amorphous SiOₓ with x = 1.5 (modelled as Si44O66), one He atom, at one cell's bottleneck, in a ring of 7 Si and 7 O atoms, centred 2.3 Å from the nearest atom of the undisturbed glass, closest contact He to O 2.42 Å, at the transition state
functional: r2SCAN+rVV10
remark: the glass is a bond-switching model
net Bader charge of the helium atom: -0.02 e
max. atomic displ. (host atoms): 0.12 angstrom
distortion energy of the glass matrix: 0.03 eV

Ru(0001) fully covered with fcc-site H, Si atom (bonded to 2 H and 2 N, and to 3 Ru of the surface) of intact adsorbed SiH2(NEt2)2, surface coverage 0.63 nm⁻²
functional: RPBE ΔSCF on r2SCAN+rVV10 geometries
remark: not checked against measurements; at best metastable, as a reacted form is lower
core-level Si 2p3/2 binding-energy shift (relative to Si bonded to 2 H and 2 N in gaseous SiH2(NEt2)2, after adding the adsorbate-free surface's work function): -0.57 eV

Ta substituting for Ti at the (131) twin boundary in C54 TiSi2, solute density 1.37 per nm², axis labels chosen so that a < b < c
functional: r2SCAN + Landauer transport
remark: this method missed its lab check on pure metals' clean boundaries; the solute hardly binds there; the solute's site lies off the boundary plane; may not be converged
solute contribution to the specific grain boundary resistance: 0.040 fΩ m²
AR: 1.98 fΩ m²
average reflection probability R: 55.3 %
areal Landauer conductance: 0.2791 ×10¹⁵ S/m²

the reaction SiH3CH3* → SiH2CH3* + H* on Si-terminated Mo3Si(110) precovered with 3.0 CO per nm², 1.35 nm² cell
functional: r2SCAN+rVV10//rev-vdW-DF2
remark: not checked against measurements
ΔrE for separately adsorbed species: -0.15 eV

α-Al2O3 [R-3c], C on O's site next to Zn on Al's site, charge 0, spin 1/2, about C1 symmetry, nucleus: Al with 5 O at 1.80 to 2.03 Å and 1 C at 2.00 Å, 2.0 Å from the atom with the most spin
functional: PBEsol on HSE06 geometries
remark: this charge is never the stable one; the sign means little, as η is near 1
²⁷Al CQ: 6.37 MHz

SiF3-N(SiH3)2 + H3PO4 reaction in water (Si–N bond breaking, silicon nitride cluster model), no added explicit water, 1 mol L⁻¹ etchant, associative reaction path
functional: LC-ωPBE-D3(BJ)/SMD//B3LYP-D4
remark: this method missed its lab check
ΔG(separated reactants → reactant complex) at 25 °C: 28.0 kJ/mol
ΔG‡(TS1) vs. separated reactants (Si–O formation, 25 °C): 31.2 kJ/mol
free energy of intermediate 1 (adduct) at 25 °C with respect to the separated reactants: 21.8 kJ/mol
free energy of the hydrogen-transfer transition state TS2 with respect to the isolated reactants at 25 °C: 35.0 kJ/mol
G_rel of intermediate 2 (adduct, 25 °C, reference: reactants at infinite separation): 9.0 kJ/mol
Gibbs free energy of TS3 (Si-N bond cleavage) relative to the separated reactants at 25 °C: 26.6 kJ/mol

Si(100)-(2×1) slab fully Cl-capped at the dimers, one Cl per dimer atom, etch step (*O)2(*SiCl)SiCl + Cl(g) → (*O)2SiCl2 + *SiCl• (Cl• breaking the Si-Si dimer bond; O inserted in two of its back bonds), A = 1.18 nm² per surface cell
functional: r2SCAN+rVV10
remark: its electronic state is in doubt; without the halogen atom's spin-orbit coupling
ΔZPE of reaction (separated reactants → product): 0.04 eV

InGaZnO4:Se (R3m, 11.1% substitution on the Ga site, [Se] = 1.4×10²¹ cm⁻³), crystalline, Ga and Zn in distinct layers, ordered neutral dopants, lattice constants fixed at pristine r2SCAN values, dopant site symmetry m, SOC neglected
functional: HSE06 on r2SCAN geometries
remark: not checked against measurements; another form is close in energy, and other methods may prefer it
ΔE on doping of the lowest split CBM level (minority spin): -2.704 eV
minority-spin CB edge spectral weight in the lowest split component: 15 %
change in energy with doping of the next-to-lowest level split from the bottom of the conduction band, for minority spin: 0.367 eV
2nd-lowest Ec sublevel spectral weight (minority spin): 80 %

TS3 (Si(GeH3)(SiH3)(OH)-GeH3 + HF, Si–Ge cleavage path, SiGe cluster model, aq.), 3 further explicit waters, etchant at 1 mol/L, associative path; at this point: 2 H transfers
functional: ωB97M-V/SMD//B3LYP-D4
partial charge on the central Si from IAO population analysis: 1.14 e
IAO charge q(Ge) of the leaving atom: -0.13 e

Pt(MeCp)Me3 on bare Mo(110), molecular adsorption, coverage 0.89 nm⁻²
functional: r2SCAN+rVV10
remark: partly dissociated, with a bond stretched by over 18%
slab deformation energy: 0.40 eV
molecular deformation energy on adsorption: 6.63 eV
interaction energy of the deformed adsorbate and surface: -12.05 eV
non-local dispersion part of the adsorption energy: -1.23 eV

one manganese atom on an unsupported 1H-MoSe2 monolayer with two neighbouring columns of selenium removed, adsorbed state, 77-atom supercell of the sheet
functional: HSE06+rVV10 on r2SCAN+rVV10 geometries
highest occupied molecular orbital (HOMO) energy with respect to the vacuum on the atom's side of the sheet: -5.49 eV
lowest unoccupied molecular orbital (LUMO) energy with respect to the vacuum on the atom's side of the sheet: -4.71 eV

4H-silicon carbide [P6_3mc], Os_Si, 4H polytype, charge +2, spin 1, on the quasi-cubic site of Si, about C3v symmetry, nucleus: Os with 4 C at 1.94 Å, part of the defect and with the most spin
functional: DD-PBE0 on HSE06 geometries
remark: transition-metal guests' couplings missed their lab check; much of the isotropic part may be the PAW potential's error; the PAW potential made test molecules' isotropic parts too large; the orbital term is left out, and may be large; the isotropic part lacks core polarization
¹⁸⁹Os isotropic hyperfine coupling constant: -165 MHz

adsorbed TaCl5 on bare Ni(111), molecular adsorption, coverage 1.20 nm⁻²
functional: rev-vdW-DF2
remark: the same calculation in r2SCAN+rVV10 missed its lab check
adsorption energy E_ads (negative = exothermic): -2.53 eV

the aqueous cleavage of the Si-N bond of Si(OH)3-NHSi(OH)3 (a cluster model of silicon nitride) by F⁻ with NH4⁺, 3 further explicit waters, etchant at 1 mol/L, its parts already together, associative path
functional: LC-ωPBE-D3(BJ)/SMD//B3LYP-D4
remark: this method missed its lab check
ΔG(separated reactants → reactant complex) at 25 °C: 3.0 kJ/mol
ΔG‡(TS1) vs. separated reactants (Si–F formation, 25 °C): 38.3 kJ/mol
free energy of intermediate 1 (adduct) at 25 °C with respect to the separated reactants: 24.3 kJ/mol
free energy of the hydrogen-transfer transition state TS2 with respect to the isolated reactants at 25 °C: 39.0 kJ/mol
G_rel of intermediate 2 (adduct, 25 °C, reference: reactants at infinite separation): 5.4 kJ/mol
Gibbs free energy of TS3 (Si-N bond cleavage) relative to the separated reactants at 25 °C: 26.7 kJ/mol

Nb4N3 [I4/mmm], indium impurity atoms dissolved, chemical potentials bounded by the elemental phases or spontaneous vacancy formation, competing compounds not considered
functional: r2SCAN meta-GGA
remark: this method missed its lab check; this route is in doubt
equilibrium Ea for Nb-vacancy-assisted diffusion from the ground-state site, Nb-rich: 4.92 eV
Q (V_Nb mechanism, equilibrium, N-rich, from the most stable site): 3.29 eV

W(001)/o-Hf0.5Zr0.5O2/W(001) capacitor with an excess of 6.0 O/nm², O atom (bonded to 2 W at 2.19 to 2.20 Å and 2 Hf at 2.23 to 2.25 Å; 2.6 Å from the defect's centre; 1.6 Å into the orthorhombic Hf0.5Zr0.5O2 from the electrode's outer plane that the polarization points away from) at an O vacancy (1.4 Å outside the electrode's outer plane that the polarization points away from) in a stack
functional: PBEsol ΔSCF on r2SCAN geometries
remark: atoms' shifts narrowly missed their lab check; one small model of the interface; the stack has a lower, rebuilt form; atoms move off their sites; the defect has rebonded away from its first site; the shift's zero is unsure by a few tenths of an eV
O 1s core-level shift from the average 3–5.5 Å-from-metal line of undefected orthorhombic Hf0.5Zr0.5O2: -0.17 eV
initial-state part of the O 1s shift (relative to the mean line 3 to 5.5 Å from the metal in the orthorhombic Hf0.5Zr0.5O2 without the defect): 0.51 eV
final-state (screening) part of the O 1s shift (relative to the mean line 3 to 5.5 Å from the metal in the orthorhombic Hf0.5Zr0.5O2 without the defect): -0.68 eV

AlN(10-10), with one OH on each top Al and one H on each top N, recoil ejection of H from the surface, kick along the outward normal to the H atom, which has 1 H-O bond to the surface and is outermost, 0.93 nm² cell at 0 K
functional: RPBE on r2SCAN geometries
remark: not checked against measurements
unrelaxed removal energy of neutral H (all atoms fixed): 5.34 eV

amorphous SiBCN with 8% H (modelled as Si28B24N54C8H10), reaction B-C + CH3OH → B-OCH3 + H-C of one molecule with one B-C bond, at one 1.6 Å bond picked as typical, with the attacked B bonded to 2 N and 1 C, and the leaving C to 2 B and 2 Si at angles of 92°, 118° and 121° to the bond, in the product
functional: r2SCAN+rVV10
remark: the glass is a bond-switching model
Bader charge on B at the site of attack: 2.31 e
partial charge (Bader) on the leaving C: -2.04 e
AIM charge on the oxygen atom from the reactant molecule: -1.40 e
QTAIM charge of the transferred H atom: 0.05 e

amorphous Ni60Nb40 with one added Zn atom, geometry-optimized from the largest cavities, site average
functional: r2SCAN meta-GGA
remark: a learned potential made the glass
QB(Zn) at the TS of the lowest-Ea hop: -0.18 e
QTAIM atomic volume of Zn at the saddle point of the hop with the smallest migration barrier: 12.9 Å^3
Zn magnetic moment at the saddle point of the easiest hop: 0 Bohr magnetons
distance from Zn to its nearest atom at the easiest hop's saddle: 2.29 angstrom

reactant complex of the gas-phase reaction Mo(MeCp)(CO)(NO) + SiH3NHSiH3 → MoH(N(SiH3)2)(MeCp)(CO)(NO), singlet; second reactant: a molecular model of an imide bridge; surface modeled: silicon nitride
functional: PW6B95-D3(BJ)//ωB97X-D3(BJ)
remark: not checked against measurements
enthalpy at 298 K with respect to the infinitely separated reactants: -158.7 kJ/mol

a shorted capacitor of polar (Pca21) Hf0.5Zr0.5O2 (001) between W(110) electrodes, 8 cation planes thick, ordered alloy, bcc W strained to fit the film, single domain, polarization counted from cubic fluorite, with Sn in place of all the outermost cations at its top interface, at the bottom electrode
functional: LDA on r2SCAN+rVV10 geometries
remark: the same calculation in r2SCAN+rVV10 missed its lab check; an interface reacted; includes any change in the interface's bonding
n-type SBH difference between polarization states (away from minus toward the electrode): -0.26 eV

pristine tungsten (110) substrate, C atom (bonded to H and 2 C, and to 3 W of the surface) of intact adsorbed (benzene)(1,3-cyclohexadiene)ruthenium, surface coverage 0.88 nm⁻²
functional: r2SCAN on r2SCAN+rVV10 geometries
remark: partly dissociated, with a bond stretched by over 18%
Bader atomic charge q(C) in the electronic ground state: -0.39 e
q_Bader(C) with the core hole (hole charge included): -1.18 e
Bader electron gain ΔN of the adsorbate in response to core ionization (overestimates the transferred charge): 0.84

the gas-phase protolysis RhCl3 + CH3CH(CH3)OH → Rh(CH3CH(CH3)O)Cl2 + HCl
functional: PBE0-D3(BJ)//ωB97X-D3(BJ)
remark: the same calculation in ωB97M-V missed its lab check on transition metals' reaction enthalpies; a ground state's spin is unsure
ΔrH(298 K): 4.3 kJ/mol

rutile GeO2 [P42/mnm], Mo on Ge's site, charge +1, spin 1/2, about D2h symmetry
functional: PBEsol on HSE06 geometries
net spin magnetization summed over all Ge sites: 0.07 electrons
net spin magnetization summed over all Mo sites: 0.76 electrons
net spin magnetization summed over all O sites: 0.17 electrons